{"compound": "C32H16I2N8Sn", "space_group": "P-1", "method": "r2SCAN+rVV10 shifted to the HSE06 gap", "index of refraction at 589 nm for light polarized 35° from the c-axis": 0.65, "real part of the refractive index at 589 nm with the electric field 16° off the b axis": 0.89, "refractive index at 589 nm for light polarized at 27° to a": 1.76}
{"compound": "Li5SbSe4", "space_group": "Immm, no. 71", "method": "r2SCAN shifted to the HSE06 gap", "refractive index at 589 nm for light polarized along a": 3.28, "refractive index for 589 nm light polarised parallel to the b-axis": 3.15, "refractive index along the c axis at 589 nm": 3.05}